Computed values

- orthorhombic Al3Ni5 in Cmmm, ε_biax = +1% in the (010) plane: EAM (force field) lowest q = 0 optical phonon frequency ν_opt (minus sign if imaginary) 103.9 cm-1
- orthorhombic Au2F5OP in Imm2, lattice fixed to that of Ag2POF5: r2SCAN meta-GGA lowest q = 0 optical phonon frequency ν_opt (minus sign if imaginary) -94.65 cm-1